Calculated properties

[DD-PBE0] BCdH5 (No. 15): theoretical bandgap = 4.30 eV
[r2SCAN] CaIn2Sb (No. 123): DOS near EF (about ±0.2 eV) = 0.390 states/eV per atom
[SevenNet-l3i5+D3(BJ) (machine-learned potential)] Ba3Bi4Cu2Mg2 (No. 164): elastic constant C44 = 17.67 GPa, Poisson's ratio νH in the Hill approximation = 0.332, polycrystalline longitudinal sound velocity = 3.088 km s⁻¹, polycrystalline transverse sound velocity = 1.548 km s⁻¹, Debye temperature derived from elastic moduli = 163.7 K
[HSE06] Ni2Si2U (No. 129) (remark: not the ground state): theoretical bandgap = 0.00 eV [measured: Ni2Si2U (ThCr2Si2 type, I4/mmm): band gap 0 eV (a metal, no gap)]
[r2SCAN] CrMo2N4Ru (No. 164), ordered P-3m1 structure with 9% unlike-atom pairs: ΔEf = -0.14 eV atom⁻¹
[rVV10] BrH3Pb (No. 36), 2.5 GPa: conduction-band effective mass = 0.26 m_e
[PET-MAD-S 1.6 (machine-learned potential)] BGaSb2Si4 (No. 82): V/N = 21.2 A^3/atom
[HSE06] AuBi8Rh2Zn (No. 139): V/N = 26.4 A^3/atom